Calculated properties

HSE03 run on Au2Cu3In [No. 189] finished: calculated band-gap energy = 0.00 eV
PET-OMat-S (machine-learned potential) run on Hf6Al2N(111) slab [No. 225], slab thickness = 10.0 Å finished: surface energy σ = 1.62 J/m²
HISS run on Ti5PtZn2(100) slab [No. 139], slab thickness = 7.6 Å finished: calculated band-gap energy = 0.00 eV
PBEsol run on BaIrPtGa2(100) slab [No. 129], slab thickness = 6.6 Å finished: surface energy σ = 1.08 J/m²
r²SCAN run on IrAg2CuAl4 [P3m1] finished: volume = 15.7 Å^3/atom
HSE06 run on Ag4TeSe5(110) slab [No. 87], slab thickness = 18.5 Å finished: N(E) within ~0.2 eV of E_F = 0.428 states/eV per atom
HISS run on Cu5In(10-10) slab [No. 189], slab thickness = 7.9 Å (remark: doubtful) finished: electron work function = 4.44 eV
r²SCAN run on Al4Hf2ZrC6 [No. 166] finished: a-axis lattice constant = 3.321 Å, lattice parameter c = 48.99 Å
PBEsol run on TaIrRh(10-10) slab [No. 194], slab thickness = 7.6 Å finished: N(E) within ~0.2 eV of E_F = 0.694 states/eV per atom
r²SCAN run on CuAs3O8 [C2/m], P substituting for As (6-fold site), 1 in 12 finished: a-axis lattice constant = 8.001 Å, lattice parameter b = 5.201 Å, lattice parameter c = 7.671 Å, ⟨d_NN⟩ (dopant site, 6-fold coordination) = 1.713 Å, lattice volume change on a per-atom basis = -0.275 %
r²SCAN run on LN-type zinc metatitanate, Fe substitutional on Ti, 1 in every 8 substituted (remark: doubtful: two programs disagree under PBEsol) finished: energy of substitution = 6.53 eV
r²SCAN run on Nb3Co [Pm-3n], neutral Nb-on-Co antisite, 32-atom cell finished: N(E) within ~0.4 eV of E_F = 0.916 states/eV per atom
HSE06 run on cubic Laves phase lanthanum dialuminide [No. 227], Pb substitutional on Al, 1 in every 32 substituted finished: N(E) within ~0.4 eV of E_F = 0.437 states/eV per atom
sX-LDA run on InSb2Se [P-1], (010) surface, 7.0 Å film finished: calculated smallest direct gap = 1.236 eV
r²SCAN run on Zn6Se5Te [No. 157] finished: heat of formation = -0.79 eV per atom
PBEsol run on Li2Cu2TiS4(001) slab [No. 121], slab thickness = 11.2 Å finished: surface energy σ = 0.45 J/m²
vdW-DF3-opt1 run on Ta3WAl12 [No. 71] finished: N(E) within ~0.4 eV of E_F = 0.282 states/eV per atom
r2SCAN+SOC run on TaMo2CN2 [No. 187], neutral Ta vacancy defect, cell size N_atoms = 24 finished: N(E) within ~0.4 eV of E_F = 0.295 states/eV per atom
r²SCAN run on Ge7Si9 [No. 8], neutral Si vacancy defect (site 1 of 9), supercell of 48 atoms, under silicon-rich conditions (remark: doubtful) finished: energy of formation = 3.21 eV
PBEsol run on Ti6Co5Ni3Zn2 [No. 6] finished: volume = 12.4 Å^3/atom
PET-MAD-S 1.6+D3(BJ) (machine-learned potential) run on BaSrPbV2O8 [No. 160] finished: volume = 14.8 Å^3/atom
r2SCAN+SOC run on Pd7In [No. 225], Hg substitutional on In, 1 in every 4 substituted finished: N(E) within ~0.4 eV of E_F = 1.160 states/eV per atom
MS0 run on Pb2Sb2O4ICl [No. 38] finished: hole effective mass m_h* harmonically averaged over directions = 2.220 m_e, mixing energy relative to PbSbO2I and PbSbO2Cl in the Cmcm structure = 12.91 meV per atom
HSE06 run on Ca5Ga2Al [Fmmm], In substituting for Ga, 1 in 8 finished: N(E) within ~0.4 eV of E_F = 0.565 states/eV per atom